DFT results

compound & symmetry & theory & result \\
\hline
FePtCuNi2 & Pm & MACE-MPA-0 (machine-learned potential) & Voigt–Reuss–Hill shear modulus 72.83 GPa; VRH Young's modulus 192.2 GPa; highest phonon frequency at q = 0 for the cell used in the calculation 260.9 cm^-1; alloy formation enthalpy from the R3m parent compounds FePtNi3 and FePtCu3 16.35 meV per atom; ν_VRH 0.319; v_L (polycrystal) 4.917 km s⁻¹ \\
TiPt4Au4 & Cm & EAM (force field) & Voigt–Reuss–Hill shear modulus 29.77 GPa; VRH Young's modulus 84.86 GPa; highest phonon frequency at q = 0 for the cell used in the calculation 218.3 cm^-1; alloy formation enthalpy from the I4/mmm parent compounds TiPt8 and TiAu8 171.0 meV per atom; ν_VRH 0.425; v_L (polycrystal) 3.522 km s⁻¹ \\